First-principles data

r2SCAN+rVV10 gives a tetragonal PdSe(001)/tetragonal CaHI(001) junction a work of separation W_sep of 0.456 J/m², a closest atomic contact across the interface of 2.75 angstrom and an interface dipole potential of 0.439 eV.

r2SCAN+rVV10 gives a hexagonal YCu5(10-10)/enargite-type Cu3PSe4(010) junction (remark: this method failed a lab check: work of separation) a work of separation W_sep of 2.49 J/m².